Calculations on Hf3 S4 Se2 in P31m with HSE06+D3 yield a calculated band gap of 1.62 eV.